Si-Si bond cleavage in SiF$_{3}$-SiH$_{2}$F (a cluster model of silicon) by HF$_{2}$⁻ in aqueous solution (associative pathway, 3 additional explicit waters, etchant concentration 1 mol/L) was studied in DLPNO-CCSD(T)/CBS//B3LYP-D4 plus ωB97M-V/SMD solvation (remark: this method missed its lab check), where its Gibbs free energy of the third intermediate (adduct) relative to the separated reactants at 25 °C equals -9.8 kJ mol⁻¹, its Gibbs energy of the fourth transition state relative to the separated reactants (Si-Si breaks and H transfer, 25 °C) equals 42.8 kJ/mol and its ΔG(separated reactants → product complex) at 25 °C equals -174.8 kJ mol⁻¹.
the Si–O bond-breaking reaction of the OH⁻ anion with the hafnium silicate cluster SiF$_{3}$-OHf(OH)$_{3}$ in water (associative pathway, 3 additional explicit waters, etchant concentration 1 mol/L) was studied in ωB97M-V/SMD//B3LYP-D4 (remark: this method missed its lab check; includes the metal's uptake of water; the metal may hold too few waters; forms with a further bridge, which can be much lower, were left out), where its Gibbs free energy of the third intermediate (adduct) relative to the separated reactants at 25 °C equals -95.4 kJ mol⁻¹, its Gibbs free energy change at 25 °C on going from the separated reactants to transition state 4 (breaking of the Si-O bond) equals -63.9 kJ mol⁻¹ and its ΔG(separated reactants → product complex) at 25 °C equals -92.6 kJ mol⁻¹.
the attack of H$_{3}$PO$_{4}$(aq) that breaks the Si–N bond of Si(NH$_{2}$)$_{2}$(OH)-NHSiH$_{3}$ (a cluster representing silicon nitride) (associative pathway, 6 additional explicit waters, etchant concentration 1 mol/L) was studied in ωB97M-V/C-PCM//B3LYP-D4 (remark: this method missed its lab check), where its Gibbs free energy of the third intermediate (adduct) relative to the separated reactants at 25 °C equals -21.9 kJ mol⁻¹, its Gibbs free energy change at 25 °C from the separated reactants to transition state 4 (H-transfer step) equals -21.3 kJ mol⁻¹, its ΔG(INT4) vs. separated reactants (adduct, 25 °C) equals -28.2 kJ mol⁻¹, its ΔG(TS5) vs. separated reactants (2 H transfers, 25 °C) equals -13.6 kJ mol⁻¹, its relative Gibbs energy of intermediate 5 (adduct, 25 °C, separated reactants = 0) equals -56.6 kJ mol⁻¹ and its Gibbs energy ΔG of transition state 6 (silicon–nitrogen bond cleavage) at 25 °C referenced to the reactants at infinite separation equals -38.4 kJ mol⁻¹.
Within LC-ωPBE-D3(BJ)/SMD//B3LYP-D4, Al–O bond cleavage by H$_{3}$PO$_{4}$ in the aluminum silicate cluster model Al(OH)$_{2}$(H$_{2}$O)-OSi(OH)$_{3}$ in aqueous solution (3 additional explicit water molecules, 1 M etchant, pathway in which the metal first binds the incoming group) (remark: this method missed its lab check; includes the metal's uptake of water; the metal may hold too few waters; forms with a further bridge, which can be much lower, were left out) is found to have a free energy of intermediate 3 with respect to the isolated reactants at 25 °C (bond not yet cleaved, metal bearing a new group other than water) of -33.8 kJ mol⁻¹ and a ΔG(separated reactants → product complex) at 25 °C of -33.1 kJ mol⁻¹.